| compound | symmetry | method | E_form [eV per atom] |
|---|---|---|---|
| tetragonal InSc2AlN4 | P-4m2, tetragonal | MACE-MPA-0 (machine-learned potential) | -1.12 |